First-principles data

Calculations on BiAl(BO3)2 [C2] with r2SCAN yield a modulus of rigidity of 20 GPa and an E of 50 GPa.

Calculations on CuHg2InSe4 [Cm] with HSE06 yield a V/N of 27.1 Å³/atom.

Calculations on Nb4InC2As [P-6m2] with r2SCAN yield a heat of formation of -0.64 eV atom⁻¹.

Calculations on Li2Cr(CO3)(PO4) [P21] with Boltzmann equation in r2SCAN+U (remark: without scattering by spins) yield a κ_lat anisotropy ratio (max/min) at 300 K from BTE calculations using r2SCAN with a Hubbard U correction of 1.34, a lattice thermal conductivity along the least conductive direction at 300 K (BTE, r2SCAN+U) of 2.34 W m⁻¹ K⁻¹ and a κl,avg at T = 300 K from r²SCAN+U of 2.76 W m⁻¹ K⁻¹.

Calculations on GaAl3N4 [Pmn21] with r2SCAN yield a magnetic moment per atom of 0.00 μB per atom.

With Boltzmann equation in r2SCAN, with W's mass set to 127.6, we obtain for In6WO12 [R-3] (temperature: 300, mass of: W, mass: 127.6) a relative coherence contribution to the lattice thermal conductivity at 300 K (BTE, r2SCAN, one element's mass changed) of 20.00 %, a four-phonon contribution to the total scattering rate of heat-carrying phonons at 300 K with one element's mass modified (BTE, r2SCAN) of 7.0 %, a phonon mean free path at 50% cumulative lattice thermal conductivity at 300 K (BTE, r2SCAN, one element's mass changed) of 38.2 nm, an a-axis lattice thermal conductivity κ_lat at 300 K with mass substitution on one element (r2SCAN, phonon BTE) of 3.08 W m⁻¹ K⁻¹, a b-axis lattice thermal conductivity at 300 K (BTE, r2SCAN) with the atomic mass of one element changed of 3.08 W m⁻¹ K⁻¹ and a c-axis lattice thermal conductivity at 300 K from the Boltzmann transport equation in r2SCAN with the atomic mass of one element altered of 4.06 W m⁻¹ K⁻¹.

Calculations on the (10-11) facet of La6Rh3Pd [R3] with r2SCAN yield an E_surf of 0.80 J m-2.

With r2SCAN, we obtain for YMg12 [I4/mmm] a heat of formation of -0.03 eV atom⁻¹.